compound; symmetry; system; theory; result
CrCu2Pd; P4/mmm; -; r2SCAN+rVV10; formation energy 0.0 eV per atom
Nb5Fe; P4/mmm; -; PBEsol+SOC; "density of states within about 0.2 eV of the Fermi level 1.010 states/eV per atom; largest spin moment on one atom 1.186 μB; largest orbital moment on one atom, in size 0.033 μB"
MgTlF3; Pm-3m; at 2 GPa; GGA-PBEsol; volume 13 Å³ per atom
Ti2PdNi3Al2; P-4m2; +1.5% shear strain between [001] and [100]; GGA-PBEsol; "density of states within about 0.2 eV of the Fermi level 0.819 states/eV per atom; energy relative to the unstrained cell 0.578 meV/atom; shear stress 1.132 GPa"